[r²SCAN+rVV10] a-SiO2 terminated by OH at an areal density of 4.1 nm⁻², band of the O-H stretch of hydrogen-bonded OH bonded to Si (the higher in wavenumber of 2 such; one mode per cell) at the reacting site before the step O-H* + SiMe2(NMe2)2 → O-SiMe(NMe2)2* + CH4, 1.5 nm² per periodic cell (remark: one small patch, and a learned potential made the glass): mean bond distance of the stretching bonds = 0.972 angstrom, longitudinal Cartesian force constant between the bonded atoms = 44.4 eV/Å², dHB(H···O) = 1.90 angstrom
[rev-vdW-DF2] (001) face of silicon (2×1 structure, rest of the surface covered with H), band of the Ge-Si stretch of SiH3 bonded to Ge (mixed with the motion of the slab's own bonds; one mode per cell) at the reacting site after the step SiH3Cl(g) → SiH3* + Cl* (at neighbouring atoms of two dimers in one row (bare Ge and bare Ge)), 2.4 nm² per periodic cell (remark: the product may have lower forms): mean bond distance of the stretching bonds = 2.392 angstrom